Simulation summary

## Y₂MgS₄ [No. 65]
r2SCAN+rVV10 results
net magnetic moment μ: 0.00 μ_B/atom

## Cu2SiO4 [P42/nnm]
r2SCAN+U+rVV10 results
net magnetic moment μ: 0.00 μ_B/atom

## AlNbO₄ [No. 60]
r2SCAN results
net magnetic moment μ: 0.00 μ_B/atom

## NiTe [No. 160]
r2SCAN+rVV10 results
net magnetic moment μ: 0.00 μ_B/atom

## MnFeF₆ [No. 14]
r2SCAN+U results
remark: the magnetic order is undecided
net magnetic moment μ: 0.50 μ_B/atom

## Ir₂SiO₆ [No. 4]
r2SCAN results
net magnetic moment μ: 0.00 μ_B/atom

## SrTa₃O₄ [No. 140]
r2SCAN results
net magnetic moment μ: 0.00 μ_B/atom

## BaCa₂O₃ [No. 139]
r2SCAN results
net magnetic moment μ: 0.00 μ_B/atom

## Ir₂OS₃ [No. 160]
r2SCAN+rVV10 results
net magnetic moment μ: 0.00 μ_B/atom

## Al2Nb8V5Te24 [R-3m]
r2SCAN+rVV10 results
remark: the magnetic order is undecided
net magnetic moment μ: 0.00 μ_B/atom

## Rh2FeSb [I4/mmm]
r2SCAN results
net magnetic moment μ: 0.90 μ_B/atom
experiment: Rh2FeSb (phase not stated): saturation moment per atom 0.7 μB (77 K, in 7 kOe)

## Nb2VSe6S3 [P21/m]
r2SCAN+D4 results
remark: the magnetic order is undecided
net magnetic moment μ: 0.00 μ_B/atom